Simulation summary

GeMoSi [#107] by DFT-PBEsol => computed bandgap energy 0.00 eV
Li2ZrF6 [P-31m], -0.5% biaxial strain in the (0001) plane by CHGNet 0.3.0 (machine-learned potential) => energy difference ΔE with respect to the unstrained lattice 0.134 meV/atom, ⟨σ∥⟩ (tension positive) -0.366 GPa
AsB3PSb [#156] by PET-OMAD-S (machine-learned potential) (remark: without LO-TO splitting) => highest-frequency Γ mode without LO–TO splitting 767 cm^-1
ordered Ga0.5Al0.5 [#12], +2% biaxial strain in the (001) plane by MACE-MPA-0 (machine-learned potential) => energy difference ΔE with respect to the unstrained lattice 2.849 meV/atom, ⟨σ∥⟩ (tension positive) 1.261 GPa
Pb4Se5Sn [#139], +2% biaxial strain in the (001) plane by DFT-PBE (remark: doubtful: the gap is so narrow that the bands may be inverted) => average electron effective mass 0.12 m_0
lead titanate [#221], at 5 GPa by rVV10 => modulus of rigidity (Hill average) 101.5 GPa, Young's modulus (Voigt–Reuss–Hill average) 260.4 GPa, elastic stiffness c11 333.3 GPa, elastic stiffness c12 133.3 GPa, elastic stiffness c44 102.5 GPa; vs measured: PbTiO3 (P4mm) at ambient pressure: Young's modulus 81 GPa (298 K); PbTiO3 (cubic paraelectric, Pm-3m) at ambient pressure: C11 234 GPa (783 K), C44 62 GPa (783 K)
lead fluorosilicate [#148], -0.5% biaxial strain in the (10-10) plane by DFT (LDA) => cell length c 13.87 Å, density 5.815 g/cc, ⟨dNN⟩ 1.779 Å, minimum first-shell coordination distance d_min of Pb 2.460 Å, maximum first-shell Pb–neighbour separation r_max 2.467 Å, out-of-plane strain normal to (10-10) 0.518 %
ordered Fe2Ga0.5Al0.5B2 [#65] by MACE-MPA-0 (machine-learned potential) => modulus of rigidity (Hill average) 130.1 GPa, Young's modulus (Voigt–Reuss–Hill average) 320.4 GPa
NiAs2 [Pa-3], on the lattice of PtAs2 by DFT-PBE => softest optical mode frequency at q = 0 (negative if unstable) 85.11 cm^-1
CdHgZnS3 [Imm2] by DFT-PBEsol => softest optical mode frequency at q = 0 (negative if unstable) 30.36 cm^-1
double perovskite LiO6ReSr2 [#225] by DFT-PBEsol => volume per atom 11.9 A^3/atom
As2Ga3P [#156] by DFT-PBEsol => volume per atom 21.8 A^3/atom